At the r2SCAN+rVV10 level, Y8PTe4S3 [R-3m] shows a density of states at the Fermi energy including spin-orbit interaction of 0.26 per eV per atom.